Formula, Symmetry, System, Theory, Remark, Result
hexagonal NiSn3, "P6_3/m, #176", "(0001) surface, 7.9 Å thick film", r²SCAN+rVV10, doubtful, density of states within about 0.2 eV of the Fermi level 0.541 states/eV per atom
orthorhombic PtRh5Al6, "Cmmm, #65", -, PET-OMat-S (machine-learned potential), -, formation energy -1.05 eV/atom
tetragonal Sc3BC3, "P4/mmm, #123", "(110) surface, 7.0 Å thick film", r2SCAN, -, density of states within about 0.2 eV of the Fermi level 0.118 states/eV per atom
lithium azide (LiN3), -, "(010) surface, 9.9 Å thick film", HSE06, -, electron affinity 1.42 eV
rhombohedral Zr2GaN, "R3m, #160", "(11-20) surface, 9.7 Å thick film", TM, -, density of states within about 0.2 eV of the Fermi level 0.622 states/eV per atom
orthorhombic Pb5Sn3Te8, "Cmmm, #65", "neutral missing Te atom (site 1 of 5), 32 atoms/cell", r2SCAN, -, mean outward shift of the defect site's first shell of neighbours -0.180 Å; largest shift of a host atom 0.708 Å
tetragonal TiCo2Al, "P4/mmm, #123", -, r2SCAN, -, lattice constant a 4.102 Å; lattice constant c 2.916 Å
triclinic RaGa2SiSe6, "P1, #1", "neutral missing Se atom (site 3 of 6), vs. pure elements, 30 atoms/cell", HSE06, -, formation energy 2.04 eV